First-principles data

crystal	space group	case	method	remark	result
ZnLiGe	F-43m	-	r²SCAN+SOC	-	electronic density of states near the Fermi level (within about 0.2 eV) 0.344 states/eV per atom; average vF 11.03 10⁵ m/s
Ti2Cu3	C2/m	on the lattice of Ti2Pd3	r²SCAN	-	electronic density of states near the Fermi level (within about 0.2 eV) 1.099 states/eV per atom; Drude plasma energy ħω_p averaged over directions 2.954 eV; direction-averaged ρλ 14.67 10⁻¹⁶ Ω m²
Ga2PtRu	P4/mmm	-	MS1	-	electronic density of states near the Fermi level (within about 0.2 eV) 0.229 states/eV per atom
Cu3AsSe3S	R3m	at p = 2 GPa	r²SCAN	-	electronic density of states near the Fermi level (within about 0.2 eV) 0.322 states/eV per atom
Cd4SnTe5	I4/mmm	-	GGA-PBEsol	-	electronic density of states near the Fermi level (within about 0.2 eV) 0.315 states/eV per atom
Ba2As	I4/mmm	biaxially strained by +3% in the (100) plane, cell otherwise fixed	MS-B86bl	-	electronic density of states near the Fermi level (within about 0.2 eV) 0.533 states/eV per atom
InHf	P21/m	-	GGA-PBEsol	doubtful: it relaxed to a cell whose proportions differ from the given one's by over 8%	electronic density of states near the Fermi level (within about 0.2 eV) 0.794 states/eV per atom; average vF 4.013 10⁵ m/s; Drude plasma energy ħω_p averaged over directions 4.603 eV; direction-averaged ρλ 11.23 10⁻¹⁶ Ω m²
Ta2BP	P63/mmc	-	OFR2	-	electronic density of states near the Fermi level (within about 0.2 eV) 0.217 states/eV per atom